{"compound": "Langmuir–Hinshelwood step between Rh(hfac)* and O* forming Rh(CF₃C(O)CC(CF₃)O)* and OH* on Rh(100)", "system": "hfac: hexafluoroacetylacetonate", "method": "harmonic transition-state theory on r2SCAN+rVV10//rev-vdW-DF2", "remark": "the same calculation in rev-vdW-DF2 missed its lab check on barriers; a bond is so stretched that an adsorbate may be little more than its pieces; the barrier may be too low, as DFT didn't follow the whole path", "log₁₀(k1/s⁻¹), forward step, per site with θ = 1 for each adsorbed reactant, T = 200 °C": 0.1, "log₁₀(k1/s⁻¹), forward step, per site with θ = 1 for each adsorbed reactant, T = 300 °C": 2.2, "log₁₀(k1/s⁻¹), forward step, per site with θ = 1 for each adsorbed reactant, T = 400 °C": 3.7}
{"compound": "substitutional Hf on an Ga site near the amorphous HfO₂/amorphous InGaZnO₄ interface", "system": "6.1 Å into the amorphous InGaZnO4 from interface 1, at a site bonded to 4 O, Fermi level at the VBM of amorphous InGaZnO4, against hcp Hf and α-Ga", "method": "r2SCAN", "remark": "one site in one model; not checked against measurements", "formation energy of the +1 charge state [eV]": -6.02}
{"compound": "initially bare rutile GeO2(110), after replacing 8.4 O per nm² by S", "system": "1.07 nm² cell", "method": "r2SCAN+rVV10", "remark": "a rebuilt layer, which a real surface needn't reach; sensitive to the slab's thickness", "number of cleaved back bonds in the supercell": 2}
{"compound": "reaction H2* + Cl* → HCl* + H* on Ni/Si-terminated NiSi(010) (axes b < a < c)", "method": "rev-vdW-DF2", "remark": "this method missed its lab check", "activation barrier with respect to the separately adsorbed reactants [eV]": 0.85}
{"compound": "crystalline ZnSe (F-43m) containing 6.25 Li_Zn impurities per hundred Zn sites (1.4×10²¹ cm⁻³)", "system": "periodically repeated neutral dopants, lattice constants fixed at the undoped r2SCAN values, no SOC", "method": "LAK on r2SCAN geometries", "remark": "not checked against measurements", "p/NA": 1}
{"compound": "encounter complex in the gas-phase protolytic reaction of GaF₂I with HI yielding GaFI₂ and HF", "system": "multiplicity: singlet", "method": "ωB97M-V//ωB97X-D3(BJ)", "remark": "not checked against measurements", "relative enthalpy ΔH at 298 K (isolated reactants taken as zero) [kJ mol⁻¹]": -32.3}
{"compound": "hafnium(IV) carbide", "space_group": "Fm3̄m", "system": "interstitial Ge diffusion", "method": "r2SCAN", "Bader charge of Ge in the lowest-energy configuration [e]": -0.89, "Ge magnetic moment in the lowest-energy configuration [μ_B]": 0, "ΔV_rel (ground state) [Å^3]": 19.7, "shortest Ge-C distance in the lowest-energy state [Å]": 2.07, "shortest Ge-Hf distance in the lowest-energy state [Å]": 2.51}
{"compound": "gas-phase oxidative addition Ir(hfac)(CO)₂ + HI → IrH(hfac)I(CO)₂, hfac = 1,1,1,5,5,5-hexafluoropentane-2,4-dionate", "system": "hfac: hexafluoroacetylacetonate", "method": "transition-state theory with Eckart tunneling on ωB97M-V//ωB97X-D3(BJ)", "remark": "this method missed its lab check on rates; may be far slower at low pressure", "log10 rate constant (cm3 molecule-1 s-1, 100 °C, high-P limit)": -18.7, "log10 rate constant (cm3 molecule-1 s-1, 200 °C, high-P limit)": -17.6, "log10 rate constant (cm3 molecule-1 s-1, 300 °C, high-P limit)": -16.9, "log10 rate constant (cm3 molecule-1 s-1, 400 °C, high-P limit)": -16.4}
{"compound": "splitting of surface-bound H₂O into surface-bound OH and H on the iridium (111) surface already carrying 1.9 ethylcyclopentadienyl ligands per square nanometer", "system": "1.61 nm² surface supercell", "method": "r2SCAN+rVV10//rev-vdW-DF2", "remark": "the same calculation in rev-vdW-DF2 missed its lab check on clean surfaces' barriers; it binds differently on the clean surface; the clean surface's cell may differ in width", "change in apparent activation energy relative to the clean surface, both measured from the gas phase [eV]": -0.06}
{"compound": "ordered Hf₀.₅Zr₀.₅O₂", "space_group": "Pc", "system": "Al–Ta defect pair (AlZr–TaHf), polar orthorhombic phase, Hf and Zr in alternate (001) planes, charge -1, spin 1/2, about C1 symmetry, nucleus: Zr with 7 O at 2.05 to 2.31 Å, 3.43 Å from the atom with the most spin", "method": "r2SCAN on HSE06 geometries", "remark": "hardly checked against measurements for such a metal; the isotropic part is numerically unsure by about 3 MHz; the isotropic part lacks core polarization; in a test radical the isotropic part was over 25% off the all-electron value", "⁹¹Zr Fermi contact term A_iso [MHz]": -1.60}
{"compound": "reaction Al(CH3)2Cl* → Al(CH3)Cl* + CH3* on Al-terminated θ-CuAl2(001) precovered with 2.2 Me-amd per nm²", "system": "1.83 nm² cell, Me-amd: N,N'-dimethylacetamidinate", "method": "harmonic transition-state theory on RPBE//rev-vdW-DF2", "remark": "the layer has a lower arrangement that the search missed; the barrier may be too high, as the path starts above the reactants' lowest state; counts from the reactant's rearranged layer; the top may be too high, as its layer is in a higher form than the reactant's; may be too fast, as any rise to the separated fragments isn't counted", "base-10 logarithm of the reaction probability per incident gas molecule at 300 °C, if not blocked by the layer": -17.5}
{"compound": "amorphous indium-gallium oxide (2:1 In:Ga)", "system": "O atom (bonded to 2 In and 2 Ga at 1.85 to 2.29 Å), quenched sample no. 4, free of defects", "method": "r2SCAN", "remark": "such values missed their lab check; a learned potential made the glass", "oxygen-17 quadrupolar coupling C_Q [MHz]": -2.44, "quadrupolar asymmetry parameter ηQ": 0.70}
{"compound": "Cu₆Sn₅", "space_group": "C2/c", "system": "η′-phase structure, axes b < c < a, β = 98°, in shear on (110) along [-110], other stresses relaxed", "method": "RPBE", "remark": "not checked against measurements; earlier instabilities weren't tested", "engineering shear strain γ at the ideal shear strength [%]": 19.2}
{"compound": "ordered Ga₀.₅Al₀.₅Sb", "space_group": "P4̄m2", "system": "Zn at an interstitial site (Znᵢ), ordered alloy", "method": "HSE06", "remark": "a lower state may be missing; this method missed its lab check on levels", "zero-phonon line for hole capture in charge state 0 [eV]": 0.90, "reorganization energy for hole capture by the q = 0 defect [eV]": 0.08, "peak photon energy emitted if hole capture by the 0 charge state is radiative [eV]": 0.82, "300 K emission peak width (FWHM) for capture of a VBM hole by the 0 charge state [eV]": 0.15}
{"compound": "gaseous Ta(OMe)3", "system": "name: trimethoxotantalum", "method": "ωB97M-V//ωB97X-D3(BJ)", "remark": "the ion is at best metastable", "Ta 6s contribution to the orbital occupied by the extra electron at the optimized anion geometry [%]": 5, "O 2p contribution to the orbital occupied by the extra electron at the optimized anion geometry [%]": 4}
{"compound": "aqueous Si-Ge scission with HF₂⁻ as the etching species (SiH₂(GeH₃)-GeH₃ cluster for SiGe)", "system": "extra explicit waters: 4, etchant: 1 M, mechanism: associative", "method": "ωB97M-V/SMD//B3LYP-D4", "remark": "this method missed its lab check; ωB97M-V's barriers for Ge and SiGe are far above those from measured etch rates", "gas-phase electronic contribution to ΔG‡ at 25 °C [kJ mol⁻¹]": 9.9, "continuum solvation contribution to the Gibbs energy of activation at 25 °C [kJ mol⁻¹]": 23.6, "zero-point correction to the Gibbs free energy barrier at 25 °C [kJ mol⁻¹]": -1.4, "thermal enthalpy component of the free energy barrier at 25 °C [kJ mol⁻¹]": 1.1, "entropy correction (-TΔS) to the Gibbs activation energy at 25 °C [kJ mol⁻¹]": 47.5}